formula	case	method	remark	reaction energy (each species adsorbed separately) [eV]
reaction Ru(PhEt)* + O* → Ru(cyclo[C(CHCH3)CHCHCHCHCH])* + OH* on Ru(0001)	PhEt: ethylbenzene	r2SCAN+rVV10//rev-vdW-DF2	this method puts whole depositions too far uphill	0.10